At the r²SCAN+rVV10 level, TaMn4Pt [#216] shows a volume of 12.3 Å³/atom. At the r2SCAN level, NbCu3 [P4/nmm] shows a volume of 13.2 Å³/atom. According to PBEsol, Pb2CdS2Se [#164] (at 3 GPa) has a volume of 23.4 Å³/atom. At the LDA level, Ru2PtNi [Cmmm] (+1.6% biaxial strain in the (100) plane) shows a volume of 13.1 Å³/atom.